DFT results

| Formula | Space group | Case | Functional | Remark | Result |
|---|---|---|---|---|---|
| wurtzite OZn | P6₃mc, No. 186 | point defect Pt(Zn), charge -1, spin 1/2, about Cs symmetry, nucleus: Zn with 4 O at 1.98 to 1.99 Å, 2.85 Å from the atom with the most spin, mean of 2 alike | HSE06 | the sign means little, as η is near 1 | eQV_zz/h (⁶⁷Zn) 6.28 MHz; EFG asymmetry parameter η 0.99 |
| GaInO₄Zn | P2/m, No. 10 | N(O)–N(O) complex, Ga and Zn ordered in rows, charge +2, spin 1, on the O site with 2 Ga and 2 Zn at a mean 1.99 Å and the O site with 3 In and 1 Zn at a mean 2.12 Å, about C1 symmetry, nucleus: Zn with 3 O at 1.96 to 2.00 Å and 1 N at 2.08 Å, 2.83 Å from the atom with the most spin | HSE06 | the ground state is unsure | eQV_zz/h (⁶⁷Zn) 13.4 MHz; EFG asymmetry parameter η 0.49; net unpaired spin inside the atomic Voronoi polyhedron 0.051 electrons; site-projected net spin of s character (PAW sphere) 0.014 electrons; p-orbital spin population in the atom's PAW sphere 0.020 electrons; d-projected spin magnetization within the atom's PAW sphere 0.014 electrons |